Calculated properties

HSE06 gives In₂Mg₂I₃BrCl₂ (Fmmm) an average distance from I to its 2 nearest neighbors of 2.950 Å.
r2SCAN gives IrPd₅Mo₂ (Amm2) (shear strain of +1.12% between the [100] and [001] directions) a mean distance to the closest neighbouring atom of 2.678 Å, a minimum distance from Mo to its nearest neighbors of 2.664 Å and a maximum distance from Mo to its first-shell neighbors of 2.797 Å.
SevenNet-0 (machine-learned potential) gives Au2AgIn (I-4m2) an arithmetic mean of the Voigt and Reuss shear moduli of 4.37 GPa, an isotropic Young's modulus in the Voigt–Reuss–Hill (VRH) scheme of 12.94 GPa, an elastic tensor component C11 of 114.5 GPa, an elastic tensor component C12 of 102.7 GPa, an elastic tensor component C13 of 92.68 GPa and an elastic tensor component C33 of 111.5 GPa.
PBEsol gives CuCrO2 (Cmcm) a lattice parameter along the a axis of 2.958 Å, a cell length b of 4.923 Å, a cell length c of 11.49 Å, a mass per unit volume of 5.856 g cm⁻³ and a mean distance to the closest neighbouring atom of 1.868 Å.